Simulation summary

When Na2HgSnSe4 (sodium mercury tin selenide) in I-4 is calculated with PET-OMAD-S (machine-learned potential) (remark: without LO-TO splitting), the top optical phonon is 230 cm⁻¹.
When the Zn_Mg defect in Mg2TaPd9 intermetallic in P4/mmm (1 of 8 replaced) is calculated with r2SCAN+SOC (remark: doubtful: it includes the strain energy of another functional's geometry), the substitution energy is 0.55 eV.
We ran HISS+SOC on the V_Se[0] defect in a sheet of PtPdTe3Se (24-atom host supercell) (remark: doubtful) and found that its work function is 5.80 eV.
We ran SevenNet-l3i5 (machine-learned potential) on the V_Ge[0] defect in BaPtIrGe2 (barium platinum iridium germanide) in I-4m2 (25-atom supercell, referenced to the pure elements) (remark: doubtful: it relaxed to a cell whose proportions differ from the given one's by over 8%) and found that its defect formation energy is 1.44 eV.
When the (11-20) facet of NaBeP (sodium beryllium phosphide) in P-6m2 (d_slab = 14.6 Å) is calculated with GGA-PBEsol, the surface energy is 1.02 J/m².
When vanadium replacing Ag in chalcopyrite silver aluminum ditelluride (1 of 8 replaced) is calculated with r²SCAN, the substitution energy is 1.05 eV.
When the C_i[0] defect in Sc3Ru2Au intermetallic in P4/mmm (24-atom host supercell) is calculated with HSE, the density of states within about 0.4 eV of the Fermi level is 0.311 states/eV per atom.
When the Ti_Ge defect in A15 triniobium germanide (1 of 8 replaced) is calculated with GGA-PBEsol, the substitution energy is 0.73 eV.
We ran r²SCAN on the Sb_Ta defect in 1T-tantalum disulphide (1 of 9 replaced) (remark: doubtful: it includes the strain energy of another functional's geometry) and found that its substitution energy is 2.97 eV.
When S substituting for P (next to 3 Al and 1 In) in InAl5P6 in C222 (1 in 12) is calculated with HSE (remark: doubtful: it includes the strain energy of another functional's geometry), the substitution energy is 0.58 eV.
When Ru3GaAl2 intermetallic in Cmmm is calculated with OFR2 (remark: doubtful: it includes the strain energy of another functional's geometry), the energy of formation is -0.53 eV per atom.
When NiCu3Al in R3m is calculated with EAM (force field), the bulk modulus is 85 GPa.
We ran HSE on the Lu_W defect in WRh3 intermetallic in P6_3/mmc (1 of 6 replaced) and found that its density of states within about 0.4 eV of the Fermi level is 0.515 states/eV per atom.
When the (11-20) facet of KNaCu2Te2 (potassium sodium copper telluride) in P-3m1 (d_slab = 8.8 Å) is calculated with SCAN+rVV10, the calculated band gap is 1.78 eV.
We ran MACE-MPA-0 (machine-learned potential) on the Ce_W defect in wolfram (1 of 32 replaced) and found that its substitution energy is 2.63 eV.
When the V_W[0] defect (next to 6 Te) in W2STe3 in Pmn2_1 (24-atom host supercell) is calculated with r2SCAN+rVV10, the mean outward shift of the defect site's first shell of neighbours is -0.076 Å and the largest shift of a host atom is 0.352 Å.